Simulation summary

crystal	symmetry	method	alloy formation enthalpy from the C2 parent compounds Ag3SbS2Se2 and Ag3BiS2Se2 [meV per atom]
Ag6BiSbS4Se4	P1	r²SCAN	2.921